Simulation summary

LAK on r2SCAN geometries predicts that α-Ga2O3 (R-3c) doped with Sn on 1.56% of the Ga sites (6.5×10²⁰ cm⁻³) (without spin-orbit coupling, periodic arrangement of neutral dopant atoms, undoped bulk r2SCAN cell dimensions) (remark: not checked against measurements) has a Fermi level position with respect to the conduction band edge (EF − Ec) of 0.851 eV.